DFT results

1. organosilicate glass (SiCOH) with 25% of its bridges as Si-CH<sub>2</sub>-Si (Si<sub>32</sub>C<sub>16</sub>O<sub>48</sub>H<sub>32</sub> model), reaction Si-O + HF → Si-F + H-O of one molecule with one Si-O bond, attack on Si bonded to 4 O, cleaving one typical 1.63 Å bond to O that bridges 2 Si at 128°: transition-state theory on r2SCAN+rVV10 (remark: not checked against measurements; the glass is a bond-switching model; no tunnelling or back reaction) log10 of the prefactor in s⁻¹ (including the zero-point term, 25 °C) 13.1, log10 of the rate constant in s⁻¹ (once the molecule is beside the bond, 400 °C) 0.9, log10 of the rate per bond in s⁻¹ (in equilibrium with the gas at 1 bar, 400 °C) -2.9, log10 of the prefactor in s⁻¹ (including the zero-point term, 400 °C) 12.5, log10 of the rate constant in s⁻¹ (once the molecule is beside the bond, 900 °C) 5.6, log10 of the rate per bond in s⁻¹ (in equilibrium with the gas at 1 bar, 900 °C) 0.7
2. gaseous P2H4⁺, doublet, cation of: diphosphane: ωB97X-D3(BJ) Hirshfeld charge on each PH2 group 0.50 e, Hirshfeld spin population on each PH2 group 0.50
3. gaseous Ta(NtBu)H3⁻, doublet, anion of: (tert-butylimido)trihydridotantalum: ωB97X-D3(BJ) lowest Hirshfeld spin population on one lone H on the central Ta 0.01, highest Hirshfeld spin population on one lone H on the central Ta 0.04
4. AlMe2(OiPr) adsorbed on a free monolayer of MoS2, with one top S in 16 missing, molecular adsorption, coverage 0.72 nm⁻²: r2SCAN+rVV10 shortest bond from adsorbate Al to surface S 2.69 Å, largest change in Al-C bond length on adsorption 0.022 Å, largest change in C-O bond length on adsorption -0.011 Å
5. Si-terminated PtSi(011) slab (axes b < a < c) carrying adsorbed CH<sub>3</sub>CC: r2SCAN+rVV10//rev-vdW-DF2 (remark: the same calculation in rev-vdW-DF2 missed its lab check) formation energy (against CH4(g) and H2(g)) 4.02 eV
6. clean rutile TiO<sub>2</sub>(110) surface, ligand transfer O* + CCl4 → O-CCl3* + Cl*, which hands Cl to a top Ti atom (originally bonded to 5 O), 1.15 nm² slab cell: r2SCAN+rVV10 (remark: sensitive to the slab's thickness) zero-point correction to the adsorption energy before reaction 0.02 eV
7. gas-phase insertion pathway from SiHCl<sub>3</sub> + SiCl<sub>2</sub> to SiHCl<sub>2</sub>SiCl<sub>3</sub>: transition-state theory with Eckart tunneling on ωB97M-V//ωB97X-D3(BJ) (remark: this method missed its lab check on rates; may be far slower at low pressure) log10 of the rate constant in cm³ molecule⁻¹ s⁻¹ (100 °C, high-pressure limit) -22.7, log10 of the rate constant in cm³ molecule⁻¹ s⁻¹ (200 °C, high-pressure limit) -21.1, log10 of the rate constant in cm³ molecule⁻¹ s⁻¹ (300 °C, high-pressure limit) -20.0, log10 of the rate constant in cm³ molecule⁻¹ s⁻¹ (400 °C, high-pressure limit) -19.2
8. hydroxylated m-ZrO<sub>2</sub>(-111) surface (4.5 bridging OH/nm²), reaction O-H* + MoCl5 → O-MoCl4* + HCl at a full inhibitor layer of butylphosphonic acid (bound by BuPO3H2 + OH* → PC4H10O3* + H2O; 4.5 per nm²), less one molecule per cell,, in-plane cell area 1.33 nm²: HSE06-D3(BJ)//r2SCAN+rVV10 (remark: not checked against measurements; an unconfirmed saddle; the reference layer relaxed to a lower form) transition-state energy (relative to the separated reactants) 0.57 eV, activation barrier (from the adsorbed state) 1.41 eV, shift of the transition-state energy by the inhibitor (inhibited less uninhibited surface, each at its best site) 3.01 eV
9. clean InN(0001)-2×2 with In adatoms, reaction H2(g) → H* + H* (dissociative adsorption; H goes to the In adatom and H to the In rest atom) at an adatom and the nearest rest atom (bare In and bare In), 1.30 nm² cell: HSE06-D3(BJ)//r2SCAN+rVV10 (remark: r2SCAN+rVV10 missed its lab check on barriers; the path was followed in a higher electronic state) activation barrier (from the adsorbed state) 0.65 eV, transition-state energy (relative to the separated reactants) 0.48 eV, reverse barrier 1.25 eV, overall barrier (largest rise from any state to a later one) 0.65 eV
10. monoclinic HfO<sub>4</sub>Zr [Pc], Ti<sub>Hf</sub>, polar orthorhombic phase, Hf and Zr in alternate (001) planes, charge -1, spin 1/2, about C1 symmetry, nucleus: Ti with 7 O at 2.03 to 2.42 Å, part of the defect and with the most spin: DD-PBE0 on HSE06 geometries (remark: transition-metal guests' couplings missed their lab check; the orbital term is left out, and may be large) axial ⁴⁷Ti hyperfine coupling b (A∥ = a + 2b) 17.9 MHz
11. substitutional molybdenum on an tungsten site in a-W<sub>2</sub>N, mean across local environments, one per site: PBEsol on r2SCAN geometries (remark: not checked against measurements; a learned potential made the glass) substitution energy (against bulk Mo and bulk W) -0.14 eV
12. β-Si3N4(0001) with 6.0 NH2 and 6.0 NH per nm², band of the rock of NH2 bonded to Si (3 modes per cell) at the reacting site before the step N-H* + HfCp(NMe2)3 → N-Hf(C5H5)(NMe2)2* + HNMe2, 1.5 nm² cell: r2SCAN+rVV10 (remark: such values missed their lab check in r2SCAN+rVV10) harmonic wavenumber of the band's lowest mode 853 cm-1, harmonic wavenumber of the band's highest mode 898 cm-1, harmonic wavenumber (as seen by a field normal to the surface) 886 cm-1, harmonic wavenumber (as seen by a field parallel to the surface) 875 cm-1
13. clean (110) facet of Mo, reaction Mo(PhEt)2 → C16H19Mo* + H* (by C-H scission; Mo(PhEt)2 = bis(ethylbenzene)molybdenum) at a full inhibitor layer of pyridine (bound by pyridine → C5H4N* + ½ H2; 4.6 per nm²), less one molecule per cell,, in-plane cell area 1.54 nm²: r2SCAN+rVV10 (remark: a spectator ligand has slipped on or left its metal) reacting C-H distance at the transition state 1.48 Å, reacting H-Mo distance at the transition state 1.85 Å, reacting C-Mo distance at the transition state 2.33 Å
14. bare amorphous InGaZnO4, surface O atom (bonded to Ga, and to Al of the adsorbate; 0.4 Å below the adsorbate-free surface's top heavy atom) beside the adsorbed product of the step AlMe2* → AlMe* + Me* (earlier: AlMe3 monomer dissociates at its bond to Me), coverage 0.86 per nm²: HSE06 ΔSCF on r2SCAN+rVV10 geometries (remark: its lab check passed, but had no case like this; one small patch, and a learned potential made the glass; the product may have lower forms) core-level O 1s binding energy (from the vacuum level of the adsorbate-free surface, calibrated to one measured line) 536.03 eV, core-level O 1s binding-energy shift (relative to the substrate's own line) -0.01 eV
15. α-quartz SiO<sub>2</sub>(0001) with a geminal silanol density of 9.7 nm⁻², etch step (*O)SiF3 + PF5(g) → *OPF4 + SiF4(g) (PF5 breaking the last Si-O back bond; once the site has reacted with 1 HF), A<sub>cell</sub> = 1.44 nm²: r2SCAN+rVV10 (remark: this method missed its lab check on barriers; includes a rearrangement after desorption; the saddle covers only part of the step) overall barrier (largest rise from any state to a later one, desorption included) 2.91 eV
16. substitutional defect Al_Sn in an unsupported 1T-SnS<sub>2</sub> sheet one monolayer thick: dielectric-dependent range-separated hybrid r2SCAN (remark: one charge is never the lowest in HSE06 (negative U); such values missed their lab check) transition level above valence band (+1/0) 1.71 eV, transition level below conduction band (+1/0) 1.88 eV, transition level relative to the vacuum level (+1/0) -6.32 eV, transition level above valence band (0/-1) 1.28 eV, transition level below conduction band (0/-1) 2.31 eV, transition level relative to the vacuum level (0/-1) -6.75 eV
17. reaction Ru(EtCp)(dmpd)* → Ru(cyclo[C(CHCH3)CHCHCHCH])(dmpd)* + H* on Ru(0001) precovered with 7.5 O per nm², 1.59 nm² cell, dmpd: 2,4-dimethylpentadienyl: RPBE//rev-vdW-DF2 (remark: the barrier may be too high, as the path starts above the reactants' lowest state; any barrier to entering the layer is left out) energy of the transition state relative to the gas-phase reactant 1.55 eV
18. amorphous porous organosilicate (SiCOH) with a 2:3 molar ratio of methyl groups to silicon (Si<sub>27</sub>C<sub>18</sub>O<sub>45</sub>H<sub>54</sub> structural model), reaction Si-CH3 + H2O → Si-OH + CH4 of one molecule with one Si-CH3 bond, TS at a single typical site (before reaction: bond length 1.84 Å, Si under attack with 3 O and 1 C neighbors, departing C with 3 H and 1 Si at 111°, 111° and 112° to the bond): r2SCAN+rVV10 (remark: the glass is a bond-switching model) imaginary wavenumber with the rest of the glass held still 1131 cm-1, distance from the attacked Si to the leaving C 2.19 Å, distance from the attacked Si to the molecule's O 1.84 Å, distance from the molecule's O to the transferred H 1.23 Å, distance from the leaving C to the transferred H 1.35 Å
19. amorphous indium gallium oxide with an atomic In:Ga ratio of 3:1, O atom (bonded to 3 In and 1 Ga; to 2 In and 1 Ga without the defect; 2.67 Å from the defect) at interstitial H (charge -1; as H on metal; nearest metals Ga at 1.5 Å, In at 2.3 Å, In at 2.5 Å, In at 3.3 Å and Ga at 3.4 Å): HSE06 on r2SCAN geometries (remark: such values missed their lab check; a learned potential made the glass; usually not the lowest form at this charge; includes a lasting rearrangement of the glass) quadrupole coupling C_Q of ¹⁷O -3.81 MHz
20. bare C54-TiSi2(001), reaction MoO2Br2 → MoO2* + Br* + Br* (in which further bonds part too), 1.57 nm² cell: RPBE//r2SCAN+rVV10 (remark: r2SCAN+rVV10 missed its lab check on barriers; a lower path may exist; includes a rearrangement of the surface; its electronic state is in doubt; other bonds change too; the slab has a lower form) activation barrier (from the adsorbed state) 0.12 eV
21. otherwise H-covered Ge(001)-2×1, with its top layer of Si, band of the Si-H stretch of SiH bonded to Cl and two Ge (one mode per cell) at the reacting site before the step Cl* + H* → HCl(g) (with both atoms from the first of two neighbouring top atoms that aren't dimerised (SiH-Cl and SiH-H); each site atom also has an outer H), 2.6 nm² per periodic cell: r2SCAN+rVV10 (remark: not checked against measurements; this method's intensities are noisy on Si and Ge, and weak ones by twofold or more) infrared intensity (per cell, field normal to the surface) 0.3 km/mol
22. Si dangling bond (backed by three N) with added OH near the interface of Si3N4 on the polar faces of GaN, interface 2 between GaN (N face, (000-1)) and amorphous Si<sub>3</sub>N<sub>4</sub>, 1.0 Å into the Si<sub>3</sub>N<sub>4</sub>: r2SCAN (remark: one site in one model; the site was built around H, so may be tight; a lower structure may be missing; not checked against measurements) binding energy (positive if bound) relative to a free OH radical (charge 0 before and after) 5.66 eV, binding energy (positive if bound) relative to a free OH radical (Fermi level at the VBM of GaN) 3.29 eV, binding energy (positive if bound) relative to a free OH radical (Fermi level at mid-gap of GaN) 4.47 eV, binding energy (positive if bound) relative to a free OH radical (Fermi level at the CBM of GaN) 5.65 eV
23. hydrogenated amorphous silicon carbide (SiC:H) with 42% H (modelled as Si40C44H60), reaction Si-CH3 + HCl → Si-Cl + CH4 of one molecule with one Si-CH3 bond, at one 1.89 Å bond picked for a low product, with the attacked Si bonded to 4 C, and the leaving C to 3 H and 1 Si at angles of 104°, 109° and 122° to the bond: PBE0-D3(BJ) on r2SCAN+rVV10 geometries (remark: not checked against measurements; the glass is a bond-switching model) energy of the molecule beside the bond before it reacts (relative to the free gas and the empty glass) -0.35 eV
24. Al(CH<sub>2</sub>CHCH<sub>2</sub>)Cl on the Al/Ir-terminated (110) surface of IrAl: rev-vdW-DF2 (remark: this method missed its lab check) formation energy (against Al(s), CH4(g), HCl(g) and H2(g)) -0.55 eV